DFT results

At the rMS-RPBEl level, the barium zirconium tantalum oxide Ba2ZrTaO6 (Fm-3m) (keeping the Ba2TiTaO6 lattice) shows a D(E) averaged from about 0.2 eV below to about 0.2 eV above E_F of 0.182 states/eV per atom. At the DFT (r2SCAN) level, the strontium magnesium selenide SrMg2Se3 (Immm) shows a lowest zone-center optical phonon frequency (negative if imaginary) of -59.52 cm-1, a one-third of the trace of the high-frequency dielectric tensor of 5.532 and a direction-averaged n(0) of 2.352. According to PET-MAD-S 1.6 (machine-learned potential), the strontium magnesium platinum germanide SrMgPtGe2 (I-4m2) (biaxially strained by +2.25% in the (001) plane) has a lowest zone-center optical phonon frequency (negative if imaginary) of 48.81 cm-1. According to DFT (LDA), the barium tin lead oxide Ba2SnPbO6 (C2/m) (remark: doubtful: the cell and its end members may not have kept one structure) has a ΔH_mix relative to BaPbO3 (Imma) and BaSnO3 (Imma) of 7.109 meV per atom. At the DFT (r2SCAN) level, the indium aluminum gallium selenide In2AlGaSe6 (P1) (at a pressure of 6 GPa) shows a maximum first-shell Al–neighbour separation r_max of 2.407 Å and a relative volume change of -13.44 %. According to PET-OMAD-S (machine-learned potential), Ag2B2TeS2Se (C2) (+3.6% biaxial strain parallel to (001), zero out-of-plane strain) has an E_strain of 21.53 meV per atom and a mean in-plane stress σ_∥ (positive = tensile) of 5.007 GPa. At the PET-OMat-S (machine-learned potential) level, Ti10CdIn (C2/m) shows a heat of formation of -0.04 eV atom⁻¹. According to hybrid DFT (HSE06), 2H-CuAlO2 (P63/mmc) (at 8 GPa) has a calculated smallest valence-to-conduction band gap at the same k-point of 4.049 eV. According to SevenNet-0 (machine-learned potential), the sodium tantalum niobium oxide Na2TaNb5O16 (P1) (remark: without LO-TO splitting) has a highest-frequency Γ mode without LO–TO splitting of 859 cm-1. According to MS1, the Mo-Ru-Al compound Mo2RuAl3 (P63/mmc) (keeping the Nb2RuAl3 lattice) has a D(E) averaged from about 0.4 eV below to about 0.4 eV above E_F of 0.548 states/eV per atom. At the DFT (r2SCAN) level, the aluminum indium gallium nitride AlIn6GaN8 (P3m1) shows a directionally averaged hole effective mass (harmonic mean) of 0.201 m_e. According to DFT-PBEsol, Zn4CdSTe4 (Imm2) has a directionally averaged hole effective mass (harmonic mean) of 0.193 m_e, a Hill shear modulus of 23.01 GPa, a polycrystalline Young's modulus (Hill) of 60.20 GPa, a Poisson's ratio from the Hill-averaged bulk and shear moduli of 0.308, a longitudinal wave velocity of the polycrystalline aggregate of 3.845 km s⁻¹ and a polycrystalline transverse sound velocity of 2.025 km s⁻¹. According to DFT-PBEsol, the Nb-Au compound Nb4Au (I4/m) has a D(E) averaged from about 0.2 eV below to about 0.2 eV above E_F of 0.975 states/eV per atom, a Hill shear modulus of 59.29 GPa, a polycrystalline Young's modulus (Hill) of 160.9 GPa, an elastic constant C11 of 266.7 GPa, an elastic constant C12 of 133.3 GPa and an elastic constant C13 of 158.9 GPa. At the r2SCAN+D3(BJ) level, PdSe2Br2Cl4 (P-1) (at a pressure of 2 GPa) shows a lowest zone-center optical phonon frequency (negative if imaginary) of 47.96 cm-1. According to PET-MAD-S 1.6 (machine-learned potential), HfPtGe (P63mc) has an elastic Debye temperature θ_D of 251.2 K. According to optPBE-vdW, AlSiTe3 (P-31m) has a volume of 30.6 Å³/atom. According to HSEsol, Y2Au2Ga (Cmmm) has a lowest zone-center optical phonon frequency (negative if imaginary) of 71.74 cm-1. At the PBEsol+SOC level, the Ca-Ni-Cu compound CaNiCu2 (R3m) shows a D(E) averaged from about 0.2 eV below to about 0.2 eV above E_F of 0.457 states/eV per atom. According to HISS, the nickel tin germanide Ni4Sn5Ge3 (P-43m) (+2.4% [001] uniaxial strain) has a volume of 18.1 Å³/atom. At the DFT (r2SCAN) level, CaNiO2 (Cmcm) shows a largest local spin magnetic moment μ_spin of 0.000 μ_B. According to hybrid DFT (HSE06), the Y-Pd-Al compound YPd2Al3 (P6/mmm) has an elastic constant C33 of 261.3 GPa, an elastic constant C44 of 74.13 GPa, a Poisson's ratio from the Hill-averaged bulk and shear moduli of 0.251, a longitudinal wave velocity of the polycrystalline aggregate of 5.965 km s⁻¹, a polycrystalline transverse sound velocity of 3.438 km s⁻¹ and an elastic Debye temperature θ_D of 437.9 K. At the PBEsol on HSE06 bands with spin–orbit coupling level, the gallium aluminum phosphide Ga2AlP3 (P3m1) shows a one-third of the trace of the electron mobility tensor at room temperature of 324.8 cm²/Vs, an ab-plane electron mobility μ_e at room temperature of 323.5 cm²/Vs, a c-axis component of the electron mobility tensor at room temperature of 327.5 cm²/Vs, an orientation-averaged mobility of holes at room temperature of 184.1 cm²/Vs, a mobility of holes parallel to the basal plane at room temperature of 202.1 cm²/Vs and a μ_h,c (300 K) of 147.9 cm²/Vs. At the MACE-MPA-0 (machine-learned potential) level, SrVNiAs2 (I-4m2) shows a Hill shear modulus of 27.64 GPa, a polycrystalline Young's modulus (Hill) of 71.83 GPa, an elastic constant C11 of 106.6 GPa, an elastic constant C12 of 40.10 GPa, an elastic constant C13 of 43.79 GPa and an elastic constant C33 of 75.46 GPa. At the DFT (r2SCAN) level, La4N2S3 (C2/c) (-1.5% uniaxial strain along [010]) shows a volume of 23.7 Å³/atom.